Computed values

With ωB97M(2)//PBE0-D3(BJ), we obtain for the gas-phase reaction Al(OiPr)3 + H2O → Al(OH)(OiPr)2 + iPrOH (remark: not checked against measurements) an enthalpy of reaction at 298 K of 1.6 kJ mol⁻¹.

With r2SCAN-D4//PBE0-D3(BJ), we obtain for the gas-phase reaction Ru(hfac)2(CO)2 → Ru(hfac)2(CO) + CO (hfac: hexafluoroacetylacetonate) (remark: the same calculation in ωB97M-V missed its lab check) an enthalpy of reaction at 298 K of 201.8 kJ mol⁻¹.

With RPBE//PBE0-D3(BJ), we obtain for the gas-phase reaction Al(N(CH3)2)2(hfac) → Al(N(CH3)2)(hfac) + N(CH3)2 (hfac: hexafluoroacetylacetonate) (remark: not checked against measurements) an enthalpy of reaction at 298 K of 240.6 kJ mol⁻¹.

Calculations on the gas-phase reaction Ir(MeCp)(chd) → Ir(cyclo[CH2CHCHCHCHCH])(MeCp) + H (chd: 1,3-cyclohexadiene) with CCSD(T)//PBE0-D3(BJ) (remark: not checked against measurements) yield an enthalpy of reaction at 298 K of 378.0 kJ mol⁻¹.

With ωB97M-V//ωB97X-D3(BJ), we obtain for the gas-phase protolysis RuOF4 + HCl → RuOClF3 + HF (remark: this method missed its lab check on transition metals' reaction enthalpies) a ΔH_rxn at 298 K of -35.2 kJ mol⁻¹, a ΔG of reaction at 100 °C and 1 bar of -38.5 kJ mol⁻¹, a ΔG of reaction at 200 °C and 1 bar of -39.4 kJ mol⁻¹, a ΔG of reaction at 300 °C and 1 bar of -40.3 kJ mol⁻¹ and a ΔG of reaction at 400 °C and 1 bar of -41.3 kJ mol⁻¹.

Calculations on the gas-phase reaction VOCl3 + HF → VOFCl2 + HCl with CCSD(T)//PBE0-D3(BJ) (remark: not checked against measurements) yield an enthalpy of reaction at 298 K of -2.9 kJ mol⁻¹.

With ωB97M-V//PBE0-D3(BJ), we obtain for the gas-phase reaction MoCp(CO)2(NO) → MoCp(CO)2 + NO (remark: not checked against measurements; unsure, as CCSD(T) disagrees; a ground state's spin is unsure) an enthalpy of reaction at 298 K of 303.0 kJ mol⁻¹.

Calculations on the metathesis reaction Rh(CH2CHCH2)3 + Al(C2H5)3 → Rh(CH2CHCH2)2(C2H5) + Al(CH2CHCH2)(C2H5)2 in the gas phase with PW6B95-D3(BJ)//ωB97X-D3(BJ) (remark: not checked against measurements) yield a ΔH_rxn at 298 K of 34.9 kJ mol⁻¹.

Calculations on the gas-phase reaction SnMe3(NHiPr) → SnHMe3 + HN=CMe2 with PBE0-D3(BJ) (remark: not checked against measurements) yield an enthalpy of reaction at 298 K of 81.9 kJ mol⁻¹ and a reaction entropy at 298 K and 1 bar of 165 J/(mol K).

With optB88-vdW//PBE0-D3(BJ), we obtain for the gas-phase reaction Pt(MeCp)(CH3)3 → Pt(MeCp)(CH3) + C2H6 (remark: not checked against measurements; a ground state's spin is unsure) an enthalpy of reaction at 298 K of 80.0 kJ mol⁻¹.

With ωB97M(2)//PBE0-D3(BJ), we obtain for the gas-phase reaction MgEt2 + H2O → MgEt(OH) + C2H6 (remark: not checked against measurements) an enthalpy of reaction at 298 K of -153.5 kJ mol⁻¹.

Calculations on the gas-phase reaction P(OiPr)3 → P(OH)(OiPr)2 + propene with r2SCAN-D4//PBE0-D3(BJ) (remark: not checked against measurements) yield an enthalpy of reaction at 298 K of 70.9 kJ mol⁻¹.

Calculations on the gas-phase reaction RuCp2 + Si(CH3)(OSiH3)3 → Ru(CH3)Cp + Si(OSiH3)3(cyclo[CHCHCHCHCH]) (second reactant: a molecular model of a methyl; surface modeled: a low-k organosilicate) with PW6B95-D3(BJ)//ωB97X-D3(BJ) (remark: not checked against measurements) yield a ΔH_rxn at 298 K of 367.9 kJ mol⁻¹.

With PBE0-D3(BJ), we obtain for the gas-phase reaction BiH2I → BiH + HI (remark: not checked against measurements; spin-orbit coupling is treated only roughly) an enthalpy of reaction at 298 K of 113.8 kJ mol⁻¹ and a reaction entropy at 298 K and 1 bar of 114 J/(mol K).

With PBE0-D3(BJ), we obtain for the gas-phase reaction Ta(vinyl)F4 → TaHF4 + C2H2 (remark: not checked against measurements) an enthalpy of reaction at 298 K of 212.5 kJ mol⁻¹ and a reaction entropy at 298 K and 1 bar of 141 J/(mol K).

Calculations on the gas-phase protolysis MoOF4 + HN(CH3)2 → MoO(N(CH3)2)F3 + HF with PW6B95-D3(BJ)//ωB97X-D3(BJ) (remark: the same calculation in ωB97M-V missed its lab check on transition metals' reaction enthalpies) yield a ΔH_rxn at 298 K of -0.5 kJ mol⁻¹.

With PBE0-D3(BJ)//ωB97X-D3(BJ), we obtain for the gas-phase protolysis WH2Cp2 + HI → WH2CpI + CpH (remark: the same calculation in ωB97M-V missed its lab check on transition metals' reaction enthalpies) a ΔH_rxn at 298 K of 130.4 kJ mol⁻¹.

Calculations on the gas-phase reaction PH2(NEtMe) → PH + HNEtMe with ωB97M-V//PBE0-D3(BJ) (remark: not checked against measurements) yield an enthalpy of reaction at 298 K of 215.9 kJ mol⁻¹, a ΔG_rxn at 298 K and 1 bar of 170 kJ mol⁻¹, a ΔG_rxn at 500 K and 1 bar of 138 kJ mol⁻¹ and a ΔG_rxn at 700 K and 1 bar of 107 kJ mol⁻¹.

With ωB97M(2)//PBE0-D3(BJ), we obtain for the gas-phase reaction Ba(NEtMe)2 → Ba(NHMe)(NEtMe) + C2H4 (remark: not checked against measurements) an enthalpy of reaction at 298 K of 86.8 kJ mol⁻¹.

Calculations on the gas-phase silylation reaction AlH(CH3)2 + SiH2Cl2 → Al(SiHCl2)(CH3)2 + H2 with PW6B95-D3(BJ)//ωB97X-D3(BJ) (remark: not checked against measurements) yield a ΔH_rxn at 298 K of 1.6 kJ mol⁻¹.

With PBE0-D3(BJ), we obtain for the gas-phase reaction Te(OiPr)2 + H2O → Te(OH)(OiPr) + iPrOH (remark: not checked against measurements) an enthalpy of reaction at 298 K of 12.7 kJ mol⁻¹ and a reaction entropy at 298 K and 1 bar of 42 J/(mol K).

With PW6B95-D3(BJ)//ωB97X-D3(BJ), we obtain for the metathesis reaction CuCl + Si2H6 → CuH + SiH3SiH2Cl in the gas phase (remark: not checked against measurements) a ΔH_rxn at 298 K of 33.9 kJ mol⁻¹.

Calculations on the gas-phase reaction Ta(NtBu)(NEtMe)3 → Ta(NtBu)H(NEtMe)2 + MeN=CHMe with PBE0-D3(BJ) (remark: not checked against measurements) yield an enthalpy of reaction at 298 K of 171.6 kJ mol⁻¹ and a reaction entropy at 298 K and 1 bar of 193 J/(mol K).

Calculations on the protolytic ligand substitution of AlCl3(g) with (CH3)3CNH2(g) that produces Al((CH3)3CNH)Cl2(g) and releases HCl(g) with PBE0-D3(BJ)//ωB97X-D3(BJ) yield a ΔH_rxn at 298 K of 53.8 kJ mol⁻¹.